the gas-phase ion-pair formation e⁻ + HfI(NMe2) → HfI⁻ + NMe2⁺ (rearranged) + e⁻ was studied in B2GP-PLYP-D3(BJ)//ωB97X-D3(BJ) (remark: not checked against measurements), where its thermochemical threshold Eth(0 K) equals 9.23 eV.
Within HSE06, P on Si's site next to Y on Zr's site in ZrSiO4 (I41/amd) (charge +1, spin 1/2, about Cs symmetry, nucleus: O with 1 Si at 1.60 Å and 2 Zr at 2.15 to 2.30 Å, 2.67 Å from the atom with the most spin, mean of 2 alike) is found to have a ¹⁷O HFC principal value Aii (lowest in magnitude) of 6.59 MHz, an intermediate-magnitude principal value of the ¹⁷O hyperfine tensor of 6.83 MHz, a largest-magnitude principal value of the ¹⁷O hyperfine tensor of -22.6 MHz and a core spin-polarisation contribution to A_iso(¹⁷O) of 8.05 MHz.
Within r2SCAN+rVV10, a Cl atom (bonded to Hf; Cl-Hf 2.41 Å) of intact adsorbed HfCl4 on wurtzite ZnO(10-10) face after fluorination to 11.9 F atoms per nm² (adsorbed at a surface density of 0.75 × 10¹⁴ per cm²) (remark: the surface is metastable, as it has a lower form; at best metastable, as a reacted form is lower; a bond of the surface opens) is found to have a height h above the top non-H atom of the adsorbate-free slab of 0.6 Å.
Within r2SCAN ΔSCF on r2SCAN+rVV10 geometries, an N atom (in C6H18N3Ti; bonded to 2 C and Ti; one of 3 alike) of the adsorbed product of the step O-H* + Ti(NMe2)4 → O-Ti(NMe2)3* + HNMe2 on (OH + H)/Si0.5Ge0.5(100) (Si–OH and Ge–H on each dimer, alternate sides of the row) (adsorbed at a surface density of 0.82 × 10¹⁴ per cm²) (remark: not checked against measurements; one random arrangement of the alloy; the product may have lower forms) is found to have a N 1s core-level shift with respect to N bound to 2 C and Ti in gaseous Ti(NMe2)4 of -0.48 eV, an initial-state part of the N 1s shift (relative to N bonded to 2 C and Ti in gaseous Ti(NMe2)4) of 0.53 eV and a final-state (screening) part of the N 1s shift (relative to N bonded to 2 C and Ti in gaseous Ti(NMe2)4) of -1.01 eV.
An In atom (bonded to 6 O; 2.78 Å from the defect) at interstitial H (charge -1; as a hydroxyl; nearest metals Zn at 2.5 Å, Zn at 2.7 Å, In at 2.8 Å, Zn at 2.8 Å and In at 3.1 Å) in non-crystalline In-Zn oxide of metal composition In:Zn = 1:2 was studied in r²SCAN (remark: such values missed their lab check, which had only other elements; a learned potential made the glass; it may ionize in a larger cell; metals trap two of the electrons, and in HSE06 such forms are almost never as stable as charge +1; includes a lasting rearrangement of the glass), where its ¹¹⁵In NMR quadrupolar coupling parameter C_Q equals -71 MHz and its ηQ equals 0.65.
Within r²SCAN, H interstitial in an amorphous In-Sc mixed oxide (In:Sc = 5:1 by moles of metal) (q = -1, μ₃-H with r(In–H) = 1.86, 2.02, 2.43 Å and shortest r(O···H) = 2.31 Å) (remark: a learned potential made the glass; this method's wavenumbers just missed their lab check) is found to have a top harmonic frequency among the H vibrations of 1451 cm-1 and a net atomic charge of H from Bader analysis of -0.48 e.
Si(OH)3–CH3 + OH⁻(aq) (Si–C cleavage, low-k SiCOH cluster model) (4 extra explicit H2O, [etchant] = 1 M, associative pathway) was studied in PBE0-D3(BJ)/SMD//B3LYP-D4 (remark: this method missed its lab check), where its ΔGRC relative to isolated reactants (T = 25 °C) equals -10.0 kJ mol⁻¹, its free energy of the Si–O bond-forming transition state TS1 relative to the isolated reactants at 25 °C equals 55.4 kJ mol⁻¹, its relative Gibbs energy of the intermediate adduct (25 °C, separated reactants taken as zero) equals 39.5 kJ mol⁻¹, its Gibbs free energy of TS2 (Si–C bond cleavage with H transfer) relative to the separated reactants at 25 °C equals 127.8 kJ mol⁻¹ and its ΔGPC relative to isolated reactants (T = 25 °C) equals -95.6 kJ mol⁻¹.
An ordered monolayer of the carboxylic acid C7H6O2 (R-COOH → RCOO* + ½ H2, R = phenyl) on clean Ta-terminated θ-TaN(0001) was studied in rev-vdW-DF2 (remark: not checked against measurements; the uncoated surface has a lower, rebuilt form; a small difference, which magnifies errors; at one density or more, a carboxylate has bent over, and binds through its carbon too; at one density or more, a packing with broken molecules is lower, so the layer may not last; at one density or more, a ring has leant over, and binds through its carbons), where its energy change per molecule added on taking the packing density from 3.84 to 4.48 per nm² (negative if energy is released) equals -2.0 eV.
a short-circuited Ru(0001)/ZrO2(111)/Ru(0001) capacitor with a polar Pca2_1 film (6 cation planes thick, hcp Ru strained to fit the film, abrupt single-domain model, polarization counted from cubic fluorite, with 1 O added for each outermost cation at its top interface, polarized toward the top interface) was studied in HSE06 band edges on the r2SCAN+rVV10 line-up (remark: this method missed its lab check), where its electron SBH at the interface on the tail side of the polarization vector equals 2.04 eV, its n-type Schottky barrier with polarisation pointing towards the interface equals 2.56 eV, its EF − EV at the interface that the polarisation points away from equals 3.48 eV and its hole barrier height for polarization directed toward the interface equals 2.96 eV.
Within r²SCAN, vacancy-assisted Hf migration in Al3Ni2 (P-3m1, No. 164) (starting from Hf_Ni + V_Ni, lowest-energy pair with Hf moved to the Al site) (remark: this method missed its lab check; may not be converged with the cell's size; an upper bound) is found to have an activation energy for diffusion with a frozen-in vacancy concentration of 0.71 eV.
An O atom (bonded to Ru, and to Al of the surface) of intact adsorbed RuO4 on a-Al2O3 with F coverage of 7.2 nm⁻² (adsorbed at a surface density of 0.90 × 10¹⁴ per cm²) was studied in r2SCAN+rVV10 (remark: one small patch, and a learned potential made the glass; the surface is metastable, as it has a lower form), where its d(O–Ru) equals 1.73 Å, its adsorbate–surface O–Al bond length equals 1.98 Å and its height h above the top non-H atom of the adsorbate-free slab equals 0.1 Å.
Re_5 on fully CH3-terminated Si(111) (one CH3 on each top Si atom) (lowest-energy isomer identified, without surface reaction) was studied in r2SCAN+rVV10 (remark: this method missed its lab check; rests on an intact structure that is metastable against reacting with the surface), where its energy released per atom when isolated adatoms aggregate into the cluster (positive if exothermic) equals 3.46 eV and its dissociation energy into adsorbed 3-atom and 2-atom clusters equals 6.80 eV.
the surface reaction TiCl4* → TiCl3* + Cl* on aluminum-terminated Al3Ti(110) precovered with 5.7 C2H5/nm² (A = 1.4 nm²) was studied in harmonic transition-state theory on rev-vdW-DF2 (remark: this method missed its lab check on clean surfaces' barriers; the program warned about an electronic state; the layer rearranges into a higher form than its reference, and a lower one may exist; only an estimate, as no saddle converged; may be too fast, as any rise to the separated fragments isn't counted), where its log10 of the forward rate constant in s⁻¹ at 200 °C equals -1.3, its log10 of the forward rate constant in s⁻¹ at 300 °C equals 1.2, its log10 of the forward rate constant in s⁻¹ at 400 °C equals 3.0 and its log10 of the reactive sticking coefficient at 300 °C, neglecting site blocking by the layer equals -11.7.
Within HISS, a near-interface V_O–Cl defect in the o-Hf0.5Zr0.5O2(100)/a-SiO2 stack (in orthorhombic Hf0.5Zr0.5O2, 0.7 Å from interface 1) (remark: one site in one model; a lower state of another sort isn't counted; not checked against measurements) is found to have a binding energy (positive if bound) relative to a free Cl atom (Fermi level at the VBM of orthorhombic Hf0.5Zr0.5O2) of -1.85 eV and a binding energy (positive if bound) relative to a free Cl atom (Fermi level at mid-gap of orthorhombic Hf0.5Zr0.5O2) of 1.38 eV.
Within dielectric-dependent range-separated hybrid r2SCAN, one Ni adatom on the Se-terminated face of free-standing Janus WSSe monolayer (2H phase) (remark: such values missed their lab check) is found to have a transition level ε(+/0) measured from the VBM of 0.47 eV, a donor ionization energy (+/0) of 2.30 eV, a (+1/0) transition level referenced to vacuum of -5.65 eV, an acceptor ionization energy (0/-) of 2.78 eV, a transition level ε(0/-) measured down from the CBM of -0.01 eV and a (0/-1) transition level referenced to vacuum of -3.34 eV.
I adsorbed on clean W(110), coverage 10.6 nm⁻² (cell area 0.85 nm²) was studied in r2SCAN+rVV10 (remark: a rebuilt layer, which a real surface needn't reach), where its total number of ruptured back bonds in the cell equals 5.
Within r2SCAN on r2SCAN+rVV10 geometries, a C atom (bonded to H, 2 C and In; one of 3 alike) of intact adsorbed InCp on clean Cu(111) surface (adsorbed at a surface density of 1.14 × 10¹⁴ per cm²) (remark: a charge-transfer final state, so the main line may lie higher) is found to have a Bader charge of C with the core hole (hole charge included) of -1.26 e and a gain in QTAIM electron population of the adsorbate due to the core hole (exaggerates the charge transfer) of 0.63.
solid Zr(C6H6NO)2(OtBu)2 (C6H6NO has SMILES [O-]Cc1ccccn1) (hypothetical molecular crystal isostructural with its titanium counterpart, space group P21/c, 8 formula units per primitive cell) was studied in rev-vdW-DF2, where its volumetric mass density equals 1.354 g/cc and its lattice constant along the unique axis equals 18.011 Å.
Mg on W's site in W2C (P-31m) (rich limits set by the pure elements or spontaneous vacancies, ignoring other compounds) was studied in optB86b-vdW on r2SCAN geometries (remark: not checked against measurements), where its Mg impurity formation energy in the W-rich limit, referenced to bulk Mg equals 0.17 eV and its Mg impurity formation energy in the C-rich limit, referenced to bulk Mg equals 0.09 eV.
Within r2SCAN-D4/SMD//B3LYP-D4, the aqueous oxidation of the Si-Si bond of SiHF2-SiH3 (a cluster model of silicon) by H2O2 with HF (3 further explicit waters, etchant at 1 mol/L, its parts already together, multistep oxidation) (remark: this method missed its lab check; the change with temperature is unreliable) is found to have a log10 of the Eyring rate constant per bond (s⁻¹) at 80 °C and 1 M preassociated etchant of 7.7.
Within HSE06, an Ag_i center in cubic scandium oxide (remark: a lower state may be missing; the guest may have taken a host atom's site; less sure for a partly filled d or f shell; the host's gap may be too narrow; this method missed its lab check) is found to have a transition level ε(+/-) measured from the VBM of 4.67 eV and a transition level ε(+/-) measured down from the CBM of 1.04 eV.
Within ωB97M-V//ωB97X-D3(BJ), the gas-phase dissociative electron attachment e⁻ + BMe2(NC4H8) → BMe(NC4H8)⁻ + CH3 (ligand: pyrrolidino) (remark: not checked against measurements) is found to have a thermochemical threshold Eth(0 K) of 4.55 eV.
An ordered monolayer of the alcohol C4H10O (R-OH → RO* + H*, R = butyl, H* on a surface anion) on bare (10-10) surface of AlN (packing density 2.59 molecules/nm², 2 per supercell) was studied in BEEF-vdW on rev-vdW-DF2 geometries (remark: not checked against measurements), where its energy of reaction per attached molecule starting from the unfunctionalised substrate and the gas (negative if downhill) equals -3.15 eV.
A Zn atom (neighbours O at 1.95, 1.95, 1.98 and 2.17 Å; nearest metal Zn at 2.86 Å; 2.96 Å from the defect) at interstitial H (charge +1; as a hydroxyl; nearest metals Zn at 2.4 Å, Zn at 2.5 Å, Zn at 2.5 Å, Zn at 2.6 Å and In at 2.7 Å) in non-crystalline In-Zn oxide of metal composition In:Zn = 1:5 was studied in r2SCAN ΔSCF (remark: not checked against measurements; a learned potential made the glass; without the cell's charged background, about 0.2 eV higher per unit of positive charge), where its Zn 2p core-level binding energy shift relative to the Zn average in the defect-free film equals -0.09 eV.